Simulation summary

Task: estimate the r²SCAN result for YHf2Sn (Cmcm, orthorhombic).
Answer: mean Bader charge (Y) 1.59 e and mean Bader charge (Sn) -2.10 e

Task: estimate the r²SCAN result for Sc3Zn9Al2 (Immm).
Answer: mean Bader charge (Sc) 1.54 e, mean Bader charge (Zn) -0.68 e and mean Bader charge (Al) 0.76 e

Q: What does r²SCAN give for Sc2AgGa3 (Pmm2)?
A: The mean Bader charge (Sc) is 1.47 e, the mean Bader charge (Ag) is -0.88 e and the mean Bader charge (Ga) is -0.68 e.

Task: estimate the r2SCAN+rVV10 result for C8H6O2 (P2_1/c, monoclinic).
Answer: mean Bader charge (C) 0.23 e, mean Bader charge (H) 0.09 e and mean Bader charge (O) -1.19 e

Task: estimate the r²SCAN result for ScZn2Ga (Cmcm, orthorhombic).
Answer: mean Bader charge (Sc) 1.53 e, mean Bader charge (Zn) -0.38 e and mean Bader charge (Ga) -0.76 e

Q: What does r²SCAN give for Mg3Pd4Cu (R-3m)?
A: The mean Bader charge (Mg) is 1.59 e, the mean Bader charge (Pd) is -1.20 e and the mean Bader charge (Cu) is 0.04 e.

Task: estimate the r²SCAN result for Ag14AuZn (Amm2).
Answer: mean Bader charge (Ag) 0.00 e, mean Bader charge (Au) -0.44 e and mean Bader charge (Zn) 0.38 e

Task: estimate the r2SCAN+rVV10 result for EuAl2Te4 (P4/nbm, tetragonal).
Answer: mean Bader charge (Eu) 1.44 e, mean Bader charge (Al) 1.99 e and mean Bader charge (Te) -1.36 e

Q: What does r2SCAN+rVV10 give for NpSe4Cl6 (P-1, triclinic)?
A: The mean Bader charge (Np) is 2.31 e, the mean Bader charge (Se) is 0.33 e and the mean Bader charge (Cl) is -0.61 e.

Q: What does r²SCAN give for Pt2Zn3Ge2 (P63/mmc)?
A: The mean Bader charge (Pt) is -1.10 e, the mean Bader charge (Zn) is 0.48 e and the mean Bader charge (Ge) is 0.38 e.

Q: What does r2SCAN+rVV10 give for BaBiCuTe3 (P2_1/m, monoclinic)?
A: The mean Bader charge (Ba) is 1.38 e, the mean Bader charge (Bi) is 0.90 e, the mean Bader charge (Cu) is 0.17 e and the mean Bader charge (Te) is -0.82 e.

Q: What does r²SCAN give for SrLa2TeO7 (P2_1/c, monoclinic)?
A: The mean Bader charge (Sr) is 1.64 e, the mean Bader charge (La) is 2.18 e, the mean Bader charge (Te) is 3.38 e and the mean Bader charge (O) is -1.34 e.

Task: estimate the r²SCAN result for La3Pt2Al9 (Immm, orthorhombic).
Answer: mean Bader charge (La) 1.32 e, mean Bader charge (Pt) -3.66 e and mean Bader charge (Al) 0.37 e

Q: What does r²SCAN give for Cs2BaBe2F8 (R-3m, rhombohedral)?
A: The mean Bader charge (Cs) is 0.92 e, the mean Bader charge (Ba) is 1.77 e, the mean Bader charge (Be) is 1.78 e and the mean Bader charge (F) is -0.90 e.

Q: What does r2SCAN+rVV10 give for PtGeF6 (C2/m, monoclinic)?
A: The mean Bader charge (Pt) is 1.21 e, the mean Bader charge (Ge) is 2.78 e and the mean Bader charge (F) is -0.67 e.

Task: estimate the r²SCAN result for EuScGe2O7 (C2).
Answer: mean Bader charge (Eu) 2.17 e, mean Bader charge (Sc) 2.17 e, mean Bader charge (Ge) 2.49 e and mean Bader charge (O) -1.33 e